Within PBE0-D3(BJ)//ωB97X-D3(BJ), the gas-phase dissociation HfCl3(SMe) → HfCl2(SMe) + Cl (remark: not checked against measurements) is found to have a bond dissociation energy at 0 K of 5.26 eV.
Within PBE0-D3(BJ)//ωB97X-D3(BJ), the reaction CrO2Cl(NH2)(g) → CrO2(NH2)(g) + Cl(g) (remark: not checked against measurements; the double hybrid and the other functionals disagree) is found to have a bond dissociation energy at 0 K of 3.02 eV.
the gas-phase dissociation AsH2(SMe) → AsH(SMe) + H was studied in B2GP-PLYP-D3(BJ)//ωB97X-D3(BJ) (remark: not checked against measurements), where its bond dissociation energy at 0 K equals 2.75 eV.
the reaction RuCl3(g) → RuCl2(g) + Cl(g) was studied in CCSD(T)//ωB97X-D3(BJ) (remark: not checked against measurements), where its bond dissociation energy at 0 K equals 2.33 eV.
the gas-phase dissociation AsMe2(iPr) → AsMe2 + iPr was studied in PBE0-D3(BJ)//ωB97X-D3(BJ) (remark: not checked against measurements), where its bond dissociation energy at 0 K equals 2.42 eV.
the gas-phase dissociation SiF2Br → SiFBr + F was studied in B2GP-PLYP-D3(BJ)//ωB97X-D3(BJ) (remark: not checked against measurements), where its bond dissociation energy at 0 K equals 4.61 eV.
Within ωB97M-V//ωB97X-D3(BJ), the gas-phase dissociation InMe(OSiMe3) → In(OSiMe3) + CH3 (remark: not checked against measurements) is found to have a bond dissociation energy at 0 K of 0.57 eV.
the gas-phase dissociation GeHMe → GeH + CH3 was studied in PBE0-D3(BJ)//ωB97X-D3(BJ) (remark: not checked against measurements), where its bond dissociation energy at 0 K equals 2.65 eV.